DFT results

a 4-atom Re cluster on bare α-Al2O3(0001), lowest form found, unreacted with the surface by rev-vdW-DF2 (remark: the same calculation in r2SCAN+rVV10 missed its lab check) => island binding energy per atom with respect to well-separated adatoms (> 0 if bound) 3.52 eV, adatom detachment energy (one atom, final state an isolated adatom) 4.97 eV, energy per atom relative to the bulk metal 3.26 eV, Eb/n relative to isolated gas-phase atoms (positive = bound) 4.82 eV, energy required to break up into separate 2- and 2-atom clusters on the surface 3.98 eV
adsorbed nickel cluster of 2 atoms on single-layer WSe2, lowest-energy geometry found, no chemical reaction with the support by r²SCAN+rVV10 (remark: this method missed its lab check; an atom lies within the surface; the flat form isn't level) => island binding energy per atom with respect to well-separated adatoms (> 0 if bound) 0.04 eV, adatom detachment energy (one atom, final state an isolated adatom) 0.08 eV, energy per atom relative to the bulk metal 2.22 eV, Eb/n relative to isolated gas-phase atoms (positive = bound) 2.63 eV
Rh_2 cluster on the bare buckled-dimer Si(100) surface in its p(2×2) cell, putative global minimum, including any reaction with the surface by HSE06+D3(BJ)//r²SCAN+rVV10 (remark: the same calculation in r2SCAN+rVV10 missed its lab check; an atom lies within the surface; includes the cost of raising sunken adatoms to the surface; it reacts with the surface, and a lower structure may well be missing; the program warned about an electronic state) => island binding energy per atom with respect to well-separated adatoms (> 0 if bound) 0.10 eV
adsorbed In cluster of size n = 4 on Al(111), lowest-energy geometry found, no chemical reaction with the support by r²SCAN+rVV10 (remark: this method missed its lab check; a larger cell may hold a lower, longer shape) => island binding energy per atom with respect to well-separated adatoms (> 0 if bound) 0.22 eV, adatom detachment energy (one atom, final state an isolated adatom) 0.36 eV, Eb/n relative to isolated gas-phase atoms (positive = bound) 2.63 eV, energy required to break up into separate 2- and 2-atom clusters on the surface 0.48 eV
Cu_6 supported on the 0.5 ML (2×1) phase of O chemisorbed in the threefold hollows of W(110), lowest-energy geometry found, no chemical reaction with the support by PBEsol (remark: the same calculation in r2SCAN+rVV10 missed its lab check; a larger cell may hold a lower, longer shape; rests on an intact structure that is metastable against reacting with the surface) => island binding energy per atom with respect to well-separated adatoms (> 0 if bound) 0.09 eV, adatom detachment energy (one atom, final state an isolated adatom) 0.06 eV, energy per atom relative to the bulk metal 0.80 eV, Eb/n relative to isolated gas-phase atoms (positive = bound) 3.28 eV, energy required to break up into separate 3- and 3-atom clusters on the surface -0.88 eV
a 2-atom Zn cluster on bare AlN(10-10), lowest form found, unreacted with the surface by PBEsol (remark: the same calculation in r2SCAN+rVV10 missed its lab check) => island binding energy per atom with respect to well-separated adatoms (> 0 if bound) 0.00 eV, adatom detachment energy (one atom, final state an isolated adatom) 0.01 eV, energy per atom relative to the bulk metal 0.61 eV, Eb/n relative to isolated gas-phase atoms (positive = bound) 0.97 eV
a 3-atom Pd cluster on Cu(100), lowest form found, unreacted with the surface by PBEsol (remark: the same calculation in r2SCAN+rVV10 missed its lab check) => island binding energy per atom with respect to well-separated adatoms (> 0 if bound) 0.22 eV, adatom detachment energy (one atom, final state an isolated adatom) 0.37 eV, energy per atom relative to the bulk metal 0.31 eV, Eb/n relative to isolated gas-phase atoms (positive = bound) 4.13 eV
Ti_5 on monolayer h-BN, lowest-energy geometry found, no chemical reaction with the support by rev-vdW-DF2 (remark: the same calculation in r2SCAN+rVV10 missed its lab check) => island binding energy per atom with respect to well-separated adatoms (> 0 if bound) 2.27 eV, adatom detachment energy (one atom, final state an isolated adatom) 2.90 eV, energy per atom relative to the bulk metal 2.19 eV, Eb/n relative to isolated gas-phase atoms (positive = bound) 3.19 eV, energy required to break up into separate 3- and 2-atom clusters on the surface 3.16 eV
Sb_6 cluster on TiN(111) with NH at 100% of the next-layer N sites, lowest-energy geometry found, no chemical reaction with the support by RPBE (remark: the same calculation in r2SCAN+rVV10 missed its lab check; an idealized termination) => island binding energy per atom with respect to well-separated adatoms (> 0 if bound) 1.93 eV, adatom detachment energy (one atom, final state an isolated adatom) 2.29 eV, Eb/n relative to isolated gas-phase atoms (positive = bound) 2.07 eV, energy required to break up into separate 4- and 2-atom clusters on the surface 0.92 eV, energy required to break up into separate 3- and 3-atom clusters on the surface 2.04 eV
6-atom molybdenum nucleus on the clean monoclinic HfO2(-111) surface, lowest-energy geometry found, no chemical reaction with the support by rev-vdW-DF2 (remark: the same calculation in r2SCAN+rVV10 missed its lab check; rests on an intact structure that is metastable against reacting with the surface) => island binding energy per atom with respect to well-separated adatoms (> 0 if bound) 3.16 eV, adatom detachment energy (one atom, final state an isolated adatom) 4.16 eV
adsorbed ruthenium cluster of 5 atoms on single-layer MoSe2, lowest-energy geometry found, no chemical reaction with the support by r²SCAN+rVV10 (remark: this method missed its lab check) => island binding energy per atom with respect to well-separated adatoms (> 0 if bound) 1.30 eV, adatom detachment energy (one atom, final state an isolated adatom) 1.86 eV, energy per atom relative to the bulk metal 2.92 eV, Eb/n relative to isolated gas-phase atoms (positive = bound) 3.75 eV
W_2 cluster on the clean TaC(100) surface, lowest-energy geometry found, no chemical reaction with the support by PBEsol (remark: the same calculation in r2SCAN+rVV10 missed its lab check) => island binding energy per atom with respect to well-separated adatoms (> 0 if bound) 1.30 eV, adatom detachment energy (one atom, final state an isolated adatom) 2.60 eV, energy per atom relative to the bulk metal 2.71 eV, Eb/n relative to isolated gas-phase atoms (positive = bound) 6.43 eV